DFT results

Sr3(BO3)2 [C2/m]
functional: an estimate of Eu²⁺'s light (r2SCAN+U ΔSCF and a learned potential's force constants, scaled to measurement)
estimated Eem(Eu²⁺, 5d → 4f): 1.49 eV

Sr3(BO3)As [P63/mmc]
functional: an estimate of Eu²⁺'s light (r2SCAN+U ΔSCF and a learned potential's force constants, scaled to measurement)
estimated Eem(Eu²⁺, 5d → 4f): 2.09 eV

CaO2 [I4/mmm]
functional: an estimate of Eu²⁺'s light (r2SCAN+U ΔSCF and a learned potential's force constants, scaled to measurement)
estimated Eem(Eu²⁺, 5d → 4f): 1.58 eV